First-principles data

We ran DFT-r2SCAN on tetragonal Au4Zn3 [I4/mmm, #139] and found that its nearest neighbours (Au–Zn) is 2.64 Å and its nearest neighbours (Au–Au) is 2.76 Å.

We ran r²SCAN+U on CsSr2Cr2F11 [I4/mmm] and found that its nearest neighbours (Cr–F) is 1.88 Å, its nearest neighbours (Sr–F) is 2.64 Å and its nearest neighbours (Cs–F) is 3.05 Å.

We ran r²SCAN+U on tetragonal K4Mn3F12 [I4_1/amd, #141] and found that its nearest neighbours (Mn–F) is 1.84 Å and its nearest neighbours (K–F) is 2.82 Å.

We ran DFT-r2SCAN on tetragonal Ba2AgIn3Ge4 [P-4m2, #115] and found that its nearest neighbours (In–Ge) is 2.69 Å, its nearest neighbours (Ag–Ge) is 2.81 Å and its nearest neighbours (Ba–Ge) is 3.65 Å.

When tetragonal NiIr4In5 [P4/mmm, #123] is calculated with DFT-r2SCAN, the nearest neighbours (Ni–In) is 2.71 Å and the nearest neighbours (Ir–In) is 2.79 Å.

When orthorhombic V12FeGe3 [Pmmm, #47] is calculated with DFT-r2SCAN, the nearest neighbours (V–V) is 2.20 Å, the nearest neighbours (V–Fe) is 2.59 Å and the nearest neighbours (V–Ge) is 2.61 Å.

We ran r²SCAN+rVV10 on monoclinic CHN5O3 [Cc, #9] and found that its nearest neighbours (H–O) is 1.02 Å, its nearest neighbours (N–O) is 1.22 Å, its nearest neighbours (N–N) is 1.31 Å and its nearest neighbours (C–N) is 1.32 Å.

When monoclinic La2MgRu2 [C2/c, #15] is calculated with DFT-r2SCAN, the nearest neighbours (La–Ru) is 2.45 Å and the nearest neighbours (Mg–Ru) is 2.75 Å.